First-principles data

Q: What does r2SCAN+D3(BJ) give for an As_N center (site 1 of 2) in arsenopyrite-type iridium pernitride (1/32 substitution) (remark: doubtful: the cell isn't fully relaxed)?
A: The substitution energy is 2.11 eV.

Task: estimate the HSE06 result for Pb2SnSTeSe [Cmcm] (remark: doubtful: the cells may differ in a second way, such as a distortion that only some of them made, so their differences needn't come from the stated change).
Answer: theoretical band gap 0.71 eV

Q: What does r2SCAN give for a Na_Sr center (site 2 of 2) in Sr₄RuGaO₈ [Cmmm] (25% Na doping) (remark: not the ground state)?
A: The lattice parameter a is 5.494 Å, the b-axis lattice constant is 12.34 Å, the cell length c is 5.501 Å, the average bond length at the dopant site (9 nearest neighbors) is 2.675 Å and the ΔV_atom/V_atom is -2.123 %.

Task: estimate the HSE06 result for Si₂CGe (1 0 0) [C2] (slab thickness = 17.2 Å) (remark: doubtful: it includes the strain energy of another functional's geometry).
Answer: surface formation energy 1.15 J m-2